## underdense amorphous InGaZnO4 of density 4.75 g/cm³, O atom (bonded to 2 Ga and 1 Zn at 1.83 to 1.94 Å), non-defective cell, melt-quench realization 3
HSE06 on r²SCAN geometries results
remark: such values missed their lab check; a learned potential made the glass
quadrupole coupling C_Q of ¹⁷O: 4.74 MHz